In3Se2 (space group R-3m) was studied in HSE12, where its computed band gap equals 0.00 eV.

The (10-10) facet of Cs3Cl2Br (space group P-3m1, no. 164) (12.8 Å film) was studied in DFT-HSE06, where its computed band gap equals 4.45 eV.